When GaBP2 (space group Pm) is calculated with r²SCAN, the lattice constant a is 6.140 Å, the lattice constant b is 3.517 Å and the lattice constant c is 8.743 Å.
We ran HSE06+D3(BJ) on Rh incorporated on the Sn sublattice in 1T-tin(IV) selenide (space group No. 164) (1 in 9) (remark: doubtful: it includes the strain energy of another functional's geometry) and found that its substitution energy is -0.1 eV.
When the (100) surface plane of Cr$_{2}$MnZnF$_{8}$ (space group No. 12) (10.2 Å film) is calculated with PBEsol (remark: not the ground state), the largest spin moment on one atom is 4.293 μB.
We ran r2SCAN+D3(BJ)-ATM on the (10-10) surface of Mg3RuRh2Sn3 (space group P-62m) (13.0 Å film) and found that its work function is 4.3 eV.
When CaInGaF$_{6}$ (space group No. 149) is calculated with PBEsol, the bulk modulus is 33 GPa.
We ran PBEsol on the (001) surface plane of Mg$_{4}$ScSe$_{5}$ (space group No. 139) (13.7 Å film) and found that its work function is 3.0 eV.
When HfZr3TiN5 (space group I4mm) is calculated with HSE06, the energy of formation is -1.8 eV per atom.
We ran r²SCAN on In incorporated on the Pd sublattice (3-fold site) in Sr$_{2}$Pd$_{4}$As$_{3}$ (space group No. 119) (1 in 20) and found that its lattice constant a is 4.348 Å, its lattice constant c is 20.02 Å, its mean distance from the doped site to its 3 nearest neighbours is 2.715 Å and its change in volume per atom is 0.971 %.
We ran r²SCAN on Br incorporated on the S sublattice in NiRh$_{2}$S$_{4}$ (space group No. 141) (1 in 16) and found that its lattice constant a is 6.870 Å, its lattice constant c is 9.726 Å, its mean distance from the doped site to its 4 nearest neighbours is 2.520 Å and its change in volume per atom is 1.659 %.
We ran B3PW91 on SrPbCa$_{2}$Zn$_{2}$S$_{6}$ (space group No. 38) and found that its calculated band gap is 3.5 eV.
We ran AM05 on Li incorporated on the Mg sublattice (site 1 of 2) in Mg$_{2}$PbMnO$_{6}$ (space group No. 146) (1 in 8) and found that its net spin moment of the cell is 11 μB and its largest spin moment on one atom is 2.590 μB.
When Fe incorporated on the Al sublattice (site 3 of 5) in InAl$_{5}$N$_{4}$P$_{2}$ (space group No. 8) (1 in 15) is calculated with HSE06, the density of states within about 0.4 eV of the Fermi level is 0.038 states/eV per atom, the spin polarisation near the Fermi level is 0.08 %, the net spin moment of the cell is 3.502 μB and the largest spin moment on one atom is 3.327 μB.
When the (11$\bar{2}$0) surface plane of ordered Hg$_{0.6}$Zn$_{0.4}$Te (space group No. 160) (4.5 Å film) is calculated with r²SCAN, the electron affinity is 3.5 eV.
When Be$_{2}$Mg$_{4}$Te$_{3}$Se$_{2}$S (space group No. 8) is calculated with r2SCAN+D4, the calculated band gap is 2.4 eV.
We ran HSE06 on the (100) surface plane of AlB$_{2}$P$_{2}$As (space group No. 5) (10.3 Å film) and found that its calculated smallest direct gap is 1.222 eV.
We ran HSE06 on a neutral missing Cu atom in MgPdCuO$_{4}$ (space group No. 74) (28-atom cell) and found that its calculated widest gap near the Fermi level is 0.936 eV, its calculated gap between filled and empty levels is 0.936 eV, its net spin moment of the cell is 1.001 μB and its largest spin moment on one atom is 0.754 μB.